Simulation summary

Cu2LiF5 [Cmcm] by r²SCAN+U -> calculated band-gap energy 2.87 eV
VNi12Al3 [P4/mmm] by DFT (r2SCAN) -> V-3d N(EF) per eV per V atom 0.35, Ni-3d N(EF) per eV per Ni atom 0.58, Al-3p N(EF) per eV per Al atom 0.11